Computed values

r2SCAN run on BaRh2Ge2 in I4/mmm finished: elastic shear modulus = 43 GPa, elastic modulus = 108 GPa